DFT results

gaseous InClBr2, name: dibromochloroindium by ωB97X-D3(BJ) → Hirshfeld partial charge on indium 0.59 e, Hirshfeld partial charge on chlorine -0.23 e, Hirshfeld charge per Br atom -0.18 e
gaseous InF3⁻, doublet, anion of: indium trifluoride by ωB97X-D3(BJ) → Hirshfeld partial charge on indium 0.35 e, Hirshfeld charge per F atom -0.45 e, In Hirshfeld spin population 0.78, Hirshfeld spin population on each F atom 0.07